Task: estimate the LAK on r2SCAN geometries result for GaAlAs2 (P-4m2) with Be on 6.25% of the Al sites (6.8×10²⁰ cm⁻³) (ordered alloy, periodic array of neutral dopants, at the undoped r2SCAN lattice, no spin-orbit coupling) (remark: not checked against measurements).
Answer: dopant scattering potential for holes (rms matrix element times cell volume, between states 0.55 Å⁻¹ apart and 0.21 eV from the band edge) 10 eV Å³

Task: estimate the LAK on r2SCAN geometries result for bulk CdTe (F-43m) in which 6.25% of the tellurium sites are occupied by phosphorus (impurity density 9.0×10²⁰ cm⁻³) (periodically repeated neutral impurity, at the pure host's r2SCAN+rVV10 lattice constants, SOC not included) (remark: not checked against measurements).
Answer: dopant scattering potential for holes (rms matrix element times cell volume, between states 0.68 Å⁻¹ apart and 0.19 eV from the band edge) 57 eV Å³

Task: estimate the r2SCAN on r2SCAN+rVV10 geometries result for 2H-WS2 (space group P63/mmc) with V replacing 3.12% of the W atoms (5.7×10²⁰ cm⁻³) (non-SOC calculation, bulk layered phase, ordered array of charge-neutral dopants, undoped lattice constants from r2SCAN+rVV10) (remark: not checked against measurements).
Answer: dopant scattering potential for holes (rms matrix element times cell volume, between states 0.57 Å⁻¹ apart and 0.52 eV from the band edge) 94 eV Å³

Task: estimate the TASK on r2SCAN geometries result for ZnTe (F-43m) at 6.25% Sb occupancy of the Te site (1.1×10²¹ Sb atoms per cm³) (periodically repeated neutral impurity, at the pure host's r2SCAN+rVV10 lattice constants, SOC not included) (remark: not checked against measurements).
Answer: dopant scattering potential for holes (rms matrix element times cell volume, between states 0.73 Å⁻¹ apart and 0.23 eV from the band edge) 160 eV Å³

Q: What does r2SCAN give for diamond (Fd-3m) with B on 3.12% of the C sites (5.5×10²¹ cm⁻³) (periodic array of neutral dopants, at the undoped r2SCAN lattice, no spin-orbit coupling) (remark: not checked against measurements)?
A: The dopant scattering potential for holes (rms matrix element times cell volume, between states 1.25 Å⁻¹ apart and 0.82 eV from the band edge) is 56 eV Å³.

Task: estimate the HSE06 on r2SCAN geometries result for GaSb (F-43m) at 6.25% Ge occupancy of the Sb site (1.1×10²¹ Ge atoms per cm³) (periodically repeated neutral impurity, at the pure host's r2SCAN+rVV10 lattice constants, SOC not included) (remark: not checked against measurements).
Answer: dopant scattering potential for holes (rms matrix element times cell volume, between states 0.73 Å⁻¹ apart and 0.32 eV from the band edge) 39 eV Å³

Task: estimate the LAK on r2SCAN geometries result for bulk InSb (F-43m) in which 3.12% of the antimony sites are occupied by silicon (impurity density 4.5×10²⁰ cm⁻³) (periodically repeated neutral impurity, at the pure host's r2SCAN+rVV10 lattice constants, SOC not included) (remark: not checked against measurements).
Answer: dopant scattering potential for holes (rms matrix element times cell volume, between states 0.48 Å⁻¹ apart and 0.25 eV from the band edge) 29 eV Å³

Q: What does LAK on r2SCAN geometries give for bulk ZnSe (F-43m) in which 3.12% of the zinc sites are occupied by lithium (impurity density 6.9×10²⁰ cm⁻³) (periodic neutral impurities, r2SCAN lattice of the undoped host, spin-orbit coupling neglected) (remark: not checked against measurements)?
A: The dopant scattering potential for holes (rms matrix element times cell volume, between states 0.55 Å⁻¹ apart and 0.19 eV from the band edge) is 4 eV Å³.

Task: estimate the TASK on r2SCAN geometries result for crystalline Si3Ge (P-4m2) with 1.9×10²⁰ cm⁻³ of Ga impurities at 1.56% Ge-site occupancy (ordered alloy, neutral dopants in a periodic supercell, undoped r2SCAN lattice parameters, without SOC) (remark: not checked against measurements).
Answer: dopant scattering potential for holes (rms matrix element times cell volume, between states 0.40 Å⁻¹ apart and 0.08 eV from the band edge) 220 eV Å³